{"formula": "RhSi", "sg": "Pnma", "case": "V migration by the vacancy mechanism, on Rh's site, paired with a vacancy of Rh, axes b < a < c", "xc": "RPBE on r2SCAN geometries", "remark": "the same calculation in r2SCAN missed its lab check; an upper bound", "diffusion activation energy at constant vacancy concentration [eV]": 2.47}
{"formula": "bare Ru(0001) surface", "case": "band of the W-F stretch of F bonded to W (one mode per cell) at the reacting site after the step WF6 → WF5* + F*, 1.0 nm² cell", "xc": "r2SCAN+rVV10", "remark": "such values missed their lab check in r2SCAN+rVV10; the product may have lower forms", "harmonic vibrational wavenumber ν̃ [cm-1]": 680}
{"formula": "dimolybdenum carbide (Mo2C)", "sg": "#60", "case": "interstitial fluorine (F_i), under 1 bar each of HF and H2, if no compound forms", "xc": "PBEsol on rescaled r2SCAN geometries", "remark": "not checked against measurements", "log10 of the fluorine solubility (atoms per host atom) at 100 °C": -53.3, "log10 of the fluorine solubility (atoms per host atom) at 400 °C": -31.6, "log10 of the fluorine solubility (atoms per host atom) at 800 °C": -21.4}
{"formula": "bare ZrN(100)", "case": "recoil ejection of Zr from the surface, kick along the outward normal to the Zr atom, which has 5 Zr-N bonds to the surface and lies 0.14 Å below the highest atom, 0.84 nm² cell at 0 K", "xc": "PBEsol on r2SCAN geometries", "remark": "not checked against measurements; the free atom's calculated spin isn't the real one's", "neutral Zr removal energy at frozen geometry [eV]": 11.31}